Computed values

| compound | case | theory | remark | adsorption energy before reaction (negative if bound) [eV] | reaction energy relative to the separated reactants [eV] |
|---|---|---|---|---|---|
| fluorinated monoclinic HfO2(-111), with 18.3 F per nm² | etch step *HfF4 + HCl(g) → *HfF4-Cl + H (on 1 O) (HCl splitting its H-Cl bond), at a site where one Hf atom starts bonded to O at 1.96, O at 1.98, O at 2.22, F at 2.01, F at 2.05, F at 2.14, F at 2.34 Å, 1.31 nm² cell | RPBE//r²SCAN+rVV10 | not checked against measurements; the surface is metastable, as it has a lower form | 0.25 | 1.95 |